r²SCAN predicts that BaRhAgGe (P4/nmm, no. 129) has a NN Rh–Ge separation of 2.43 Å, an Ag–Ag nearest-neighbor distance of 2.91 Å and a NN Ba–Ge separation of 3.39 Å.
r²SCAN predicts that Mg5Pt2Bi2 (Cmce, no. 64) has a NN Mg–Pt separation of 2.67 Å and a NN Mg–Bi separation of 3.11 Å.
r²SCAN+rVV10 predicts that K2Cr2SiSe6 (C2/m) has a NN Si–Se separation of 2.47 Å, a NN Cr–Se separation of 2.54 Å and a NN K–Se separation of 3.24 Å.
r²SCAN+rVV10 predicts that Ag2HgSCl2 (Cmc21, no. 36) has a NN Hg–S separation of 2.37 Å, a NN Ag–S separation of 2.53 Å and a NN Ag–Cl separation of 2.56 Å.
r²SCAN gives ScMg5Ga6 (Immm, no. 71) a NN Sc–Ga separation of 2.90 Å and a NN Mg–Ga separation of 2.91 Å.
r²SCAN predicts that Rh3Ge2 (P-3m1, no. 164) has a NN Rh–Ge separation of 2.43 Å.
r²SCAN predicts that Hf8C2N3 (C2/m, no. 12) has a NN Hf–N separation of 2.20 Å and a NN Hf–C separation of 2.24 Å.
r²SCAN predicts that Ce2C3 (I-43d) has a C–C nearest-neighbor distance of 1.37 Å and a NN Ce–C separation of 2.54 Å.
r²SCAN+U+rVV10 predicts that FePCl8 (Pbcm, no. 57) has a NN P–Cl separation of 1.95 Å and a NN Fe–Cl separation of 2.20 Å.
r²SCAN+rVV10 gives RaDyAgS3 (C2/m, no. 12) a NN Ag–S separation of 2.60 Å, a NN Dy–S separation of 2.75 Å and a NN Ra–S separation of 3.11 Å.
r²SCAN predicts that Nb2Co2AlSb (I-42d, no. 122) has a NN Nb–Co separation of 2.46 Å, a NN Co–Al separation of 2.51 Å and a NN Co–Sb separation of 2.54 Å.
r²SCAN gives Ti3Ni4Ga (P4/mmm, no. 123) a NN Ti–Ni separation of 2.54 Å and a NN Ni–Ga separation of 2.59 Å.
r²SCAN+rVV10 predicts that Sc3I7Cl (Cm, no. 8) has a NN Sc–Cl separation of 2.63 Å and a NN Sc–I separation of 2.86 Å.
r²SCAN predicts that V8Ge2C3N3 (P-3m1, no. 164) has a NN V–C separation of 2.00 Å, a NN V–N separation of 2.03 Å and a NN V–Ge separation of 2.66 Å.
r²SCAN+U gives MnAlO4 (I41md, no. 109) a NN Mn–O separation of 1.85 Å and a NN Al–O separation of 1.87 Å.
r²SCAN predicts that Sc3MoN4 (P2/c, no. 13) has a NN Mo–N separation of 2.17 Å and a NN Sc–N separation of 2.20 Å.
r²SCAN predicts that Y2MgHf (P4/mmm) has a NN Y–Hf separation of 3.32 Å and a NN Y–Mg separation of 3.41 Å.
r²SCAN predicts that Ag3OsBr2F6 (C2/m, no. 12) has a NN Os–F separation of 1.89 Å and a NN Ag–Br separation of 2.58 Å.
r²SCAN predicts that YPtZnGe2 (I-4m2) has a Ge–Ge nearest-neighbor distance of 2.42 Å, a NN Pt–Ge separation of 2.52 Å, a NN Zn–Ge separation of 2.52 Å and a NN Y–Ge separation of 3.14 Å.
r²SCAN predicts that K2ZrOsO6 (Fm-3m) has a NN Os–O separation of 1.91 Å, a NN Zr–O separation of 2.09 Å and a NN K–O separation of 2.83 Å.
r²SCAN+U gives Y4MgCr3O12 (P-1, no. 2) a NN Cr–O separation of 1.89 Å, a NN Mg–O separation of 2.00 Å and a NN Y–O separation of 2.21 Å.
r²SCAN gives Cs8HfMo6O24 (C2/m, no. 12) a NN Mo–O separation of 1.74 Å, a NN Hf–O separation of 2.08 Å and a NN Cs–O separation of 2.91 Å.
r²SCAN gives Ca4AuAl (P21/m) a NN Ca–Au separation of 2.93 Å and a NN Ca–Al separation of 3.10 Å.
r²SCAN predicts that Cu11In9 (P2/m, no. 10) has a Cu–Cu nearest-neighbor distance of 2.48 Å and a NN Cu–In separation of 2.60 Å.
r²SCAN gives K2HgCl2F2 (Pbam, no. 55) a NN Hg–F separation of 2.35 Å, a NN Hg–Cl separation of 2.66 Å and a NN K–F separation of 2.73 Å.
r²SCAN gives EuB5O7F3 (Cmc21, no. 36) a NN B–O separation of 1.36 Å, a NN B–F separation of 1.42 Å and a NN Eu–F separation of 2.45 Å.
r²SCAN+U+rVV10 predicts that ZnIn2CrCl6 (Cm, no. 8) has a NN Zn–Cl separation of 2.19 Å, a NN Cr–Cl separation of 2.34 Å and a NN In–Cl separation of 2.97 Å.
r²SCAN gives Sc2Ga2Al (P4/mbm, no. 127) a Ga–Ga nearest-neighbor distance of 2.48 Å, a NN Ga–Al separation of 2.63 Å and a NN Sc–Ga separation of 2.79 Å.
r²SCAN gives NiCuP (F-43m, no. 216) a NN Cu–P separation of 2.30 Å and a NN Ni–P separation of 2.30 Å.
r²SCAN+rVV10 predicts that Mg2Te3 (C2/c, no. 15) has a Te–Te nearest-neighbor distance of 2.84 Å and a NN Mg–Te separation of 2.85 Å.
r²SCAN gives CaAuZn2Si (I4mm, no. 107) a NN Au–Si separation of 2.44 Å, a NN Zn–Si separation of 2.48 Å and a NN Ca–Au separation of 3.16 Å.
r²SCAN gives TlAlF4 (I4/mcm) a NN Al–F separation of 1.77 Å and a NN Tl–F separation of 2.91 Å.